{"compound": "Na₄CO₄", "space_group": "I4̄2m", "method": "a calculation of effective masses (r²SCAN on HSE06's structure, without spin-orbit coupling)", "direction-averaged hole mass [m_e]": 11.40, "DOS effective mass of electrons m_de [m_e]": 0.48, "electron effective mass in the lightest direction [m_e]": 0.48, "heaviest principal electron mass [m_e]": 0.51, "m*_DOS,h [m_e]": 16.12, "hole effective mass in the lightest direction [m_e]": 7.27}
{"compound": "RbMoSbO₆", "space_group": "Ima2", "method": "r2SCAN meta-GGA", "net magnetic moment μ [μB per atom]": 0.0}
{"compound": "La3Pt8", "space_group": "P-4m2", "method": "r2SCAN meta-GGA", "net magnetic moment μ [μB per atom]": 0.0}
{"compound": "Sc₆RuTe₂", "space_group": "P6̄2m", "method": "r2SCAN meta-GGA", "√⟨v_F²⟩ [10⁵ m/s]": 1.74, "maximum-to-minimum plasma frequency ratio": 1.16}
{"compound": "KCuSe", "space_group": "P6₃/mmc", "method": "r²SCAN+rVV10", "ΔH_f [eV/atom]": -0.8}
{"compound": "RaAg₂", "space_group": "Fd3̄m", "method": "linear response in PBEsol", "λ_ep": 0.28}
{"compound": "Rb2VO3F", "space_group": "Cm", "method": "r2SCAN meta-GGA", "cell volume per atom [Å³ per atom]": 17}
{"compound": "Ba₃Ga₃Ge₂TaO₁₄", "space_group": "P321", "method": "r2SCAN meta-GGA", "net magnetic moment μ [μB per atom]": 0.0}
{"compound": "CsNbMoO₆", "space_group": "P4₁", "method": "r2SCAN meta-GGA", "maximum longitudinal piezoelectric stress coefficient [C m⁻²]": 2.83, "largest d_33 over all crystal orientations [pC/N]": 30.2, "largest g_33 over all crystal orientations [mV m/N]": 126.8, "highest piezoelectric charge constant in shear [pC/N]": 49.9, "hydrostatic charge constant (d_h) [pC/N]": 23.8, "max. k_t² [%]": 33.4}
{"compound": "CaPt2Ga2", "space_group": "I4/mmm", "method": "r2SCAN meta-GGA", "ΔH_f [eV/atom]": -0.9}
{"compound": "La3Ac3B2N7", "space_group": "Cm", "method": "r²SCAN+rVV10", "largest principal plasma frequency [eV]": 2.38, "plasma frequency ratio (largest/intermediate)": 1.6}
{"compound": "6H hexagonal perovskite Ba₃SrTa₂O₉", "system": "gap: G0W0, wavelength: 233, thickness: 500", "method": "r²SCAN+rVV10 with independent particles and G0W0's gap, where absorption reaches 1 per μm", "photon energy at α = 1 × 10⁴ cm⁻¹ [eV]": 6.51}
{"compound": "KCdSb", "space_group": "P4/nmm", "method": "r2SCAN meta-GGA", "net magnetic moment μ [μB per atom]": 0.0}
{"compound": "SrCa₂MoO₆", "space_group": "R3", "system": "spin-restricted", "method": "r2SCAN meta-GGA", "ΔH_f [eV/atom]": -2.9}
{"compound": "alpha-NbO₂", "method": "HSE06 hybrid DFT", "calculated lowest direct bandgap [eV]": 1.65}
{"compound": "RbCaI₃", "space_group": "R3̄", "method": "r²SCAN+rVV10", "cell volume per atom [Å³ per atom]": 46}
{"compound": "Rb₂Li₂HfSe₄", "space_group": "C2/m", "method": "DD-r²SCANH with spin-orbit coupling", "energy by which the lowest direct gap exceeds the band gap with the DD-r2SCANH functional [eV]": 0.00}
{"compound": "LaB2C2", "space_group": "I4/mcm", "method": "DFT (PBEsol)", "αK_T (PBEsol, 300 K) [MPa/K]": 2.32}
{"compound": "ZnGa₂SiN₄", "space_group": "I4̄2m", "method": "r2SCAN meta-GGA", "decomposition energy ΔE_d (compound minus competing phases) [meV/atom]": 11}
{"compound": "Zr₃Zn", "space_group": "P4/mmm", "method": "r2SCAN meta-GGA", "ρ [g/cc]": 6.69, "decomposition energy ΔE_d (compound minus competing phases) [meV/atom]": 29, "total DOS at the Fermi energy [per eV per atom]": 1.03}
{"compound": "Rb₂NiF₆", "space_group": "Fm3̄m", "method": "r2SCAN meta-GGA", "ρ [g/cc]": 3.84, "decomposition energy ΔE_d (compound minus competing phases) [meV/atom]": -119, "atomisation energy per atom [eV/atom]": 3.77}
{"compound": "Ni₇Ga₅", "space_group": "Immm", "method": "r2SCAN meta-GGA", "cell volume per atom [Å³ per atom]": 12}
{"compound": "NdPtAsO", "space_group": "P4/nmm", "method": "r²SCAN+rVV10", "cell volume per atom [Å³ per atom]": 18}
{"compound": "PaNiSn", "space_group": "Pnma", "method": "r2SCAN meta-GGA", "cell volume per atom [Å³ per atom]": 21}